First-principles data

Formula & Symmetry & Case & experiment & Method & Result \\
\hline
TaNb$_3$N$_4$ & P2$_1$/m & pressure: 3 GPa & - & SevenNet-l3i5 (machine-learned potential) & mean atomic volume 11.0 Å^3/atom \\
cubic zirconia & Fm$\bar{3}$m & - & band gap = 5.8 eV (cubic fluorite, indirect) & HSE06 & calculated bandgap 5.02 eV \\
RbCrSe2 & C2/c & - & - & PBEsol+SOC & net magnetic moment μ 0.00 μB per atom \\
Ba$_2$Cl$_3$Br & P$\bar{3}$m1 & - & - & GGA-PBEsol & mean atomic volume 28.4 Å^3/atom \\